Compound  Space group  Case  Method  Remark  Result
In<sub>2</sub>AsSb  No. 156  -  PET-MAD-S 1.6 (machine-learned potential)  without LO-TO splitting  highest optical phonon frequency at Γ 205 cm⁻¹
TiTaO<sub>4</sub>  No. 65  -  DFT-PBEsol  -  volume 11.1 Å³/atom
Zn4SnGeSi2N8  P1  -  DFT-PBEsol  -  harmonic average of the effective mass of holes over crystal directions 0.650 m0
Sc3In2N5  C2/m  -  DFT-PBE  -  computed energy band gap 1.20 eV
Cs<sub>6</sub>ZnSnS<sub>6</sub>  No. 8  -2.4% isotropic strain within the (100) plane  DFT-PBEsol  -  a-axis lattice constant 9.307 Å; b 13.35 Å; cell length c 7.980 Å; ρ 4.043 g/cc; mean nearest-neighbour (NN) spacing 2.768 Å; d<sub>min</sub>(Sn–first shell) 2.379 Å
hafnium(IV) oxide  No. 137  -  DFT-PBEsol  doubtful: it includes the strain energy of another functional's geometry  energy difference ΔE with respect to the fluorite structure -22.69 meV per atom
Cd<sub>6</sub>S<sub>5</sub>Se  No. 164  -  MACE-MPA-0 (machine-learned potential)  -  lowest zone-centre optic mode frequency (negative when imaginary) 35.52 cm⁻¹
Sr<sub>2</sub>Mn<sub>2</sub>SiGe  No. 25  -  DFT-PBEsol  -  ρ 4.464 g/cc; mean nearest-neighbour (NN) spacing 2.742 Å; a-axis lattice constant 4.258 Å; b 4.580 Å; cell length c 7.359 Å; mean Mn-site bond distance (CN = 3) 2.456 Å